The (100) surface of Zr4C3N in Pm-3m (ending in Zr2CN over Zr2C2) was studied in r2SCAN, where its work function equals 3.03 eV.

The (101) facet of Mn7N2Zn in P4/mmm (top layer MnZn, then Mn2N) was studied in r2SCAN, where its work function equals 3.89 eV.

Within r2SCAN, the (10-12) facet of Ga2Mg in P63/mmc (top layer a half layer of Mg, then Ga) is found to have a work function of 3.82 eV.

The (011) facet of Pd2Sc7Se2 in Imm2 (top layer Sc, then Sc and Se) was studied in r2SCAN, where its work function equals 2.99 eV.

The (100) facet of Heusler Cu2InY (top layer YIn, then 2 Cu) was studied in r2SCAN, where its work function equals 3.58 eV.

The (010) facet of Rh3Sn5Tb2 in Cmc21 (top layer Tb, then Sn) was studied in r2SCAN, where its work function equals 3.41 eV.

The (001) facet of dyscrasite (Ag3Sb) in Pmm2 (top layer a half layer of Sb, then Ag) was studied in r2SCAN, where its work function equals 4.37 eV.

The (101) facet of MnRuSi2Y in I-4m2 (top layer a half layer of Y, then Mn) was studied in r2SCAN, where its work function equals 3.36 eV.

Within r2SCAN, the (100) facet of L12 In3Th (top layer 2 In, then ThIn) is found to have a work function of 4.12 eV.

The (101) facet of SbScY in P4/nmm (top layer Y, then Y) was studied in r2SCAN, where its work function equals 3.17 eV.

Within r2SCAN, the (100) facet of Fe3Ge in Pm-3m (top layer FeGe, then 2 Fe) is found to have a work function of 4.49 eV.

The (101) facet of D023 InPd3 (top layer Pd, then Pd and In) was studied in r2SCAN, where its work function equals 4.43 eV.